Simulation summary

When a Si atom (bonded to 1 H at 1.46 Å and 3 O at 1.61 to 1.62 Å; 1.2 Å into the amorphous SiO2 from the interface) in a stack of Si(111)–SiO2 interface model 2 is calculated with r2SCAN ΔSCF on HSE06 geometries (remark: atoms' shifts narrowly missed their lab check; one small model of the interface; the frozen core made Si's shifts 12% too large in test molecules; includes this model's interface dipole), the Si 2p core-electron binding energy shift (ΔCEBE), with the average inside the silicon set to zero is 2.94 eV.